Simulation summary

compound & space group & case & method & distance between Ga and its nearest neighbor P in the 0 charge state [Å] & magnitude of the Ga displacement from its lattice site for defect charge 0 [Å] \\
\hline
ordered In$_{0.5}$Al$_{0.5}$P & P$\bar{4}$m2, no. 115 & Ga$_\text{In}$ defect & DD-RSH-CAM & 2.40 & 0.00 \\